Ta₂WB₆ [R3̄m] | PBEsol | calculated band gap 0.0 eV
La5YIn6 [Immm] | r²SCAN | volume 30 Å³ per atom
Mg₃Hf₂ [R3̄m], (112̄0) facet, slab thickness = 7.9 Å | HSE06 | calculated band gap 0.0 eV
Ag₂La₄HgSn [Pmmm], Sb atom occupying a Sn lattice site, 1/4 substitution | HISS | density of states within about 0.4 eV of the Fermi level 0.711 states/eV per atom
θ-TaN, Ir atom occupying a Ta lattice site, 1/18 substitution | r2SCAN+SOC (remark: doubtful: it includes the strain energy of another functional's geometry) | substitution energy 4.9 eV
ordered CaY₂Hf₀.₅Ti₀.₅P₄ [C2/m] | PET-OMAD-S (machine-learned potential) | volume 21 Å³ per atom
LaGa₃ [P6₃/mmc], neutral Ga vacancy, Ga-rich case, periodic cell with 24 atoms | r²SCAN | formation energy 1.4 eV
Y2RuPt3Ga4 [P-4m2], neutral Y interstitial, 30-atom cell | BEEF-vdW | density of states within about 0.4 eV of the Fermi level 0.457 states/eV per atom